Computed values

NiCu$_2$Sn$_4$ (010) (C2/m, monoclinic), d$_{slab}$ = 10.3 Å by DFT (r2SCAN) → work function 4.49 eV
ScPd$_5$Ag$_2$ (100) (I4/mmm, tetragonal), d$_{slab}$ = 6.0 Å by DFT (r2SCAN) → work function 4.42 eV
RuTlOCl4, Te substituting for Cl in a sheet, 1 in 16 by hybrid DFT (HSE06) (remark: doubtful) → work function 6.77 eV
CoCuSn$_4$ (11$\bar{2}$0) (R$\bar{3}$m, rhombohedral), d$_{slab}$ = 4.4 Å by DFT (LDA) → work function 4.55 eV
LaAgCu, (110)-cut slab, film thickness ~8 Å, plane indexed on the ordered lattice, Lu replacing the outermost La atoms by hybrid DFT (HSE06) → work function 2.90 eV
Lu$_2$Ni$_2$In, (100)-cut slab, thickness ≈ 7 Å, Sc substituted for the outermost Lu by BEEF-vdW → work function 3.60 eV
BaMg$_2$AgGa (100) (I4mm, tetragonal), d$_{slab}$ = 4.7 Å by hybrid DFT (HSE06) → work function 2.59 eV
Ni$_3$Ga$_2$Al (110) (P4/mmm, tetragonal), d$_{slab}$ = 6.1 Å by HSE12 → work function 4.79 eV